DFT results

Formula & Symmetry & Case & Theory & Remark & Result \\
\hline
Ta-Mo compound Ta2Mo5 & No. 166 & V_Mo^0 (next to 2 Mo and 6 Ta), 28-atom supercell & LDA & - & density of states within about 0.4 eV of the Fermi level 0.638 states/eV per atom \\
calcium platinum copper arsenide Ca2Pt3CuAs4 & No. 21 & - & optPBE-vdW & - & density of states within about 0.4 eV of the Fermi level 0.353 states/eV per atom \\
calcium lanthanum yttrium telluride Ca3LaY3Te8 & No. 166 & Sc_Y, 1 of 6 replaced & HSE06 & - & density of states within about 0.4 eV of the Fermi level 0.301 states/eV per atom \\
niobium sulfide NbS & No. 187 & Fe_Nb, doped with 5.56% iron & TASK & - & density of states within about 0.4 eV of the Fermi level 0.486 states/eV per atom \\
MoReTiS3Se3 & No. 8 & - & LDA & - & density of states within about 0.4 eV of the Fermi level 0.202 states/eV per atom; energy of mixing from TiMo2S3Se3 and TiRe2S3Se3 in the Cm structure -27.20 meV/atom \\
iron cobalt nickel germanide Fe2CoNiGe8 & No. 71 & - & PBEsol & - & density of states within about 0.4 eV of the Fermi level 0.396 states/eV per atom; spin polarisation near the Fermi level 20.29 %; shear modulus (Hill average) 54.97 GPa; Young's modulus (Hill average) 143.2 GPa; highest zone-centre vibration of the computed cell 345.6 cm⁻¹; largest spin moment on one atom 0.627 μB \\
yttrium platinum silicide Y2PtSi3 & No. 191 & - & optB88-vdW & - & density of states within about 0.4 eV of the Fermi level 0.337 states/eV per atom \\
GaPd7As2Te2 & No. 139 & Se_Te, 1 of 4 replaced & HSE06 & - & density of states within about 0.4 eV of the Fermi level 0.253 states/eV per atom \\
Mg-Ag-Ga compound Mg3Ag2Ga9 & No. 12 & - & r²SCAN & - & density of states within about 0.4 eV of the Fermi level 0.259 states/eV per atom \\
Ba-Pt-Mn-Ga compound BaPtMnGa & No. 8 & - & HSE06 & - & density of states within about 0.4 eV of the Fermi level 0.382 states/eV per atom; spin polarisation near the Fermi level 11.62 %; largest spin moment on one atom 4.268 μB \\
Sr-Ca compound Sr3Ca5 & No. 166 & V_Sr^0 (next to 3 Ca and 9 Sr), 32-atom supercell & r2SCAN+D3(BJ) & - & density of states within about 0.4 eV of the Fermi level 1.120 states/eV per atom \\
calcium aluminum selenide Ca2Al3Se6 & No. 12 & - & AM05 & - & density of states within about 0.4 eV of the Fermi level 0.360 states/eV per atom \\
tin zirconium niobium sulfide SnZrNb2S8 & No. 156 & V_Nb^0 (site 1 of 2), 48-atom supercell & rVV10 & - & density of states within about 0.4 eV of the Fermi level 0.304 states/eV per atom \\
super-Cmcm InSb & - & Fe_In (site 2 of 2), 1 of 12 replaced & AM05 & - & density of states within about 0.4 eV of the Fermi level 0.481 states/eV per atom; spin polarisation near the Fermi level -18.95 %; net spin moment of the cell 2.799 μB; largest spin moment on one atom 2.673 μB \\
La-Rh-Co compound La6RhCo & No. 148 & Ru_Rh, 1 of 4 replaced & r²SCAN & - & density of states within about 0.4 eV of the Fermi level 1.082 states/eV per atom \\
strontium calcium fluoride SrCaF2 & No. 166 & O_F, doped with 6.25% oxygen & PBEsol & doubtful: the average over energy may be far from the value at the Fermi level itself, and can even change the other way & density of states within about 0.4 eV of the Fermi level 0.298 states/eV per atom \\